Crystal	System	Functional	Remark	Result
aqueous reaction Si(NH2)2(OH)-NHSiH3 + OH⁻ (Si–N scission, SiN_x cluster model)	3 additional explicit waters, etchant concentration 1 mol/L, associative mechanism, alternative to the lowest-energy path located	ωB97M-V/C-PCM//B3LYP-D4	this method missed its lab check; ωB97M-V's Si-N barriers are far below those from measured etch rates	Δ‡G at 25 °C (greatest increase from the reactants or any preceding local minimum) 78.8 kJ mol⁻¹
HF2⁻-induced splitting of Ga(OH)F(H2O)-OGa(OH)2(H2O) (Ga2O3 model cluster) at its Ga–O bond under aqueous conditions	plus 3 explicit H2O, etchant conc. 1 M, route beginning with attachment of the incoming group to the metal	PBE0-D3(BJ)/SMD//B3LYP-D4	this method missed its lab check; the metal has fewer neighbors than in many solids, so may react far more easily than its film; the metal may hold too few waters; ωB97M-V's barriers on metals are below measured ones; forms with a further bridge, which can be much lower, were left out	Δ‡G at 25 °C (greatest increase from the reactants or any preceding local minimum) 31.4 kJ mol⁻¹; common logarithm of the transition-state theory (TST) rate per bond per second in 1 molar etchant at 25 °C 7.3
aqueous oxidation of the Si-H bond of Si(OH)-H on an edge of a ten-atom cage cut from silicon and capped with H, as on a (100) face (a cluster model of silicon) by peracetic acid	3 additional explicit water molecules, 1 M etchant, single-step oxidation, alternative to the lowest pathway found	ωB97M-V/C-PCM//B3LYP-D4	this method missed its lab check; probably too high, as this functional overestimates saddles with a long O-O bond	Δ‡G at 25 °C (greatest increase from the reactants or any preceding local minimum) 127.4 kJ mol⁻¹
the aqueous cleavage of the Si-N bond of Si(NH2)F2-N(SiH3)2 (a cluster model of silicon nitride) by H3PO4	3 further explicit waters, etchant at 1 mol/L, associative path	PBE0-D3(BJ)/SMD//B3LYP-D4	this method missed its lab check; ωB97M-V's Si-N barriers are far below those from measured etch rates	Δ‡G at 25 °C (greatest increase from the reactants or any preceding local minimum) 37.6 kJ mol⁻¹; common logarithm of the transition-state theory (TST) rate per bond per second in 1 molar etchant at 25 °C 6.2
splitting of the germanium–hydrogen bond of GeH(SiH3)(OH)–H (a cluster mimicking SiGe) by the OH⁻ anion in water	3 additional explicit waters, etchant concentration 1 mol/L, associative mechanism, alternative to the lowest-energy path located	ωB97M-V/SMD//B3LYP-D4	this method missed its lab check; ωB97M-V's barriers for Ge and SiGe are far above those from measured etch rates	Δ‡G at 25 °C (greatest increase from the reactants or any preceding local minimum) 109.2 kJ mol⁻¹
the aqueous cleavage of the Si-O bond of SiF3-OGe(OH)3 (a cluster model of SiGe's oxide) by HF2⁻	3 further explicit waters, etchant at 1 mol/L, associative path	r2SCAN-D4/SMD//B3LYP-D4	this method missed its lab check	Δ‡G at 25 °C (greatest increase from the reactants or any preceding local minimum) 26.2 kJ mol⁻¹; common logarithm of the transition-state theory (TST) rate per bond per second in 1 molar etchant at 25 °C 8.2
aqueous oxidation of the Si-Si bond of Si(OH)-Si under the dimer of a nine-atom cage cut from Si(100) and capped with H (a cluster model of silicon) by peracetic acid	3 additional explicit water molecules, 1 M etchant, single-step oxidation, alternative to the lowest pathway found	ωB97M-V/SMD//B3LYP-D4	this method missed its lab check	Δ‡G at 25 °C (greatest increase from the reactants or any preceding local minimum) 80.8 kJ mol⁻¹
the aqueous cleavage of the Si-H bond of SiHF2-H by OH⁻	3 further explicit waters, etchant at 1 mol/L, an alternative to the lowest path found, associative path	DLPNO-CCSD(T)/CBS//B3LYP-D4 plus ωB97M-V/SMD solvation	this method missed its lab check; rough, as a constrained structure stands in for a saddle	Δ‡G at 25 °C (greatest increase from the reactants or any preceding local minimum) 93.6 kJ mol⁻¹